{"compound": "BePo", "space_group": "P6_3mc", "method": "r2SCAN+rVV10", "modulus of rigidity [GPa]": 35, "Young's modulus E [GPa]": 85}